Simulation summary

compound; space group; theory; remark; total magnetic moment per atom [μB/atom]
La3MnGaSe7; P63; r2SCAN; -; 0.00
K2Ba4AuBi3; I4/mmm; HSE06; -; 0.00
NaPt4As2; P42/mnm; r2SCAN; -; 0.00
Zr3Ti2Sb3As; P63/mcm; r2SCAN; -; 0.00
CdAsO2F; P1; HSE06+D3; -; 0.00
CdPbBi2; P-6m2; PBEsol; -; 0.00
SrZnSi; P63/mmc; PBE; -; 0.00
PbLuAuSe3; Cmcm; rev-vdW-DF2; -; 0.00
SrLaMgRuO6; Pc; r2SCAN; -; 0.00
KTlCl2; P4/mmm; r2SCAN; -; 0.00
NaLiWO4; Imma; PBE; -; 0.00
GdNiAu; Imm2; PBE; -; 0.00
VReBr6; P-62m; r²SCAN+U+rVV10; -; 0.00
PrSb2O4I; P4/mmm; PBE; 4f moments left out; 0.00
TiW2Cu; P4/nmm; PBE; -; 0.00
2H-LiNbS2; -; r2SCAN; -; 0.00